Computed values

formula & symmetry & system & theory & remark & result & experiment \\
\hline
HgPBr & Cm & (001) in-plane biaxial strain of -1.5% & PBE+D3(BJ) & - & lattice constant a 7.511 Å; lattice constant b 4.316 Å; lattice constant c 5.743 Å; density 6.191 g/cm³; mean distance to the nearest neighbour 2.377 Å; shortest distance from Hg to its first shell of neighbours 2.511 Å & - \\
ReMoTe$_4$ & Cm & - & r2SCAN+D3(BJ) & - & lattice constant a 14.72 Å; lattice constant b 3.407 Å; lattice constant c 6.250 Å; density 8.528 g/cm³; mean distance to the nearest neighbour 2.686 Å; β of the conventional cell 100.0 ° & - \\
GeSi$_5$ & P3m1 & - & PBEsol & - & lattice constant a 3.875 Å; lattice constant c 9.484 Å; density 2.869 g/cm³; mean distance to the nearest neighbour 2.361 Å & - \\
FeBiO$_3$ & R3c & P = 5 GPa & PBEsol & - & lattice constant a 5.498 Å; lattice constant c 13.31 Å; density 8.941 g/cm³; mean distance to the nearest neighbour 2.000 Å & FeBiO3 (R3c) at ambient pressure: density 8.37 g/cm³; FeBiO3 (rhombohedrally distorted perovskite, R3c) at ambient pressure: a = 5.578, c = 13.868 Å (hexagonal setting) \\
Sn$_3$ZnO$_4$ & P4mm & - & PBE+D3(BJ) & - & lattice constant a 5.409 Å; lattice constant c 4.658 Å; density 5.917 g/cm³; mean distance to the nearest neighbour 2.096 Å; shortest distance from Zn to its first shell of neighbours 2.017 Å; longest distance from Zn to its first shell of neighbours 2.017 Å & - \\
ordered Hg$_{0.5}$Zn$_{0.5}$Se & R3m & - & PBE & - & lattice constant a 4.228 Å; lattice constant c 20.90 Å; density 6.526 g/cm³; mean distance to the nearest neighbour 2.540 Å; shortest distance from Hg to its first shell of neighbours 2.672 Å; longest distance from Hg to its first shell of neighbours 2.679 Å & - \\
HfZrNb3CN4 & Imm2 & -3% biaxial strain in the (001) plane & PBE & - & lattice constant a 3.084 Å; lattice constant b 4.330 Å; lattice constant c 16.56 Å; density 9.256 g/cm³; mean distance to the nearest neighbour 2.169 Å; shortest distance from C to its first shell of neighbours 2.165 Å & - \\
NiSi2 & Fm-3m & at 9 GPa & PBEsol & - & lattice constant a 5.301 Å; density 5.121 g/cm³; mean distance to the nearest neighbour 2.296 Å; shortest distance from Ni to its first shell of neighbours 2.296 Å; longest distance from Ni to its first shell of neighbours 2.296 Å; change in volume -4.901 % & NiSi2 (cubic, Fm-3m) at ambient pressure: a = 5.406 Å, density 4.803 g/cm³ \\
Sn$_4$Li$_9$ & P6$_3$/mmc & (0001) in-plane biaxial strain of +0.8% & PBE & - & lattice constant a 4.783 Å; lattice constant c 25.62 Å; density 3.516 g/cm³; mean distance to the nearest neighbour 2.816 Å; shortest distance from Sn to its first shell of neighbours 2.692 Å; longest distance from Sn to its first shell of neighbours 3.369 Å & - \\
In$_2$Pd$_9$Au & Cmmm & P = 6 GPa & r2SCAN & - & lattice constant a 5.583 Å; lattice constant b 16.73 Å; lattice constant c 3.950 Å; density 12.46 g/cm³; mean distance to the nearest neighbour 2.784 Å; mean distance from the Pd site to its 12 nearest neighbours 2.791 Å & - \\
CoNiTi2O6 & R3 & +1.2% uniaxial strain along [0001] & r2SCAN & not the ground state & lattice constant a 5.027 Å; lattice constant c 13.94 Å; density 5.051 g/cm³; mean distance to the nearest neighbour 1.903 Å; shortest distance from O to its first shell of neighbours 1.867 Å; longest distance from O to its first shell of neighbours 2.168 Å & - \\
Nb$_2$Ta$_2$CN$_3$ & I4/mmm & (001) in-plane biaxial strain of -1.5% & r2SCAN & - & lattice constant a 4.355 Å; lattice constant c 8.923 Å; density 11.81 g/cm³; mean distance to the nearest neighbour 2.174 Å; shortest distance from Nb to its first shell of neighbours 2.168 Å; longest distance from Nb to its first shell of neighbours 2.293 Å & - \\
ordered Al$_{0.5}$In$_{1.5}$O$_3$ & R3 & (0001) in-plane biaxial strain of +0.8% & PBE & - & lattice constant a 5.427 Å; lattice constant c 14.15 Å; density 6.450 g/cm³; mean distance to the nearest neighbour 2.026 Å; shortest distance from Al to its first shell of neighbours 1.947 Å; longest distance from Al to its first shell of neighbours 2.014 Å & - \\
brucite-type H$_2$CdO$_2$ & - & - & PBE+D3(BJ) & - & lattice constant a 3.553 Å; lattice constant c 4.583 Å; density 4.853 g/cm³; mean distance to the nearest neighbour 1.247 Å; shortest distance from Cd to its first shell of neighbours 2.331 Å; longest distance from Cd to its first shell of neighbours 2.331 Å & a = 3.48, c = 4.67 Å (CdI2 type), density 4790 kg/m³ (trigonal, 288 K) \\
BiAu$_2$SbS$_4$ & Cc & +1% strain applied along the [001] axis & PBE & - & lattice constant a 18.76 Å; lattice constant b 4.211 Å; lattice constant c 14.39 Å; density 5.189 g/cm³; mean distance to the nearest neighbour 2.395 Å; shortest distance from Bi to its first shell of neighbours 2.540 Å & - \\
HgPt$_5$P & P4/mmm & (001) in-plane biaxial strain of +1.2% & PBE & - & lattice constant a 4.018 Å; lattice constant c 7.150 Å; density 17.37 g/cm³; mean distance to the nearest neighbour 2.567 Å; shortest distance from Pt to its first shell of neighbours 2.457 Å; longest distance from Pt to its first shell of neighbours 2.950 Å & - \\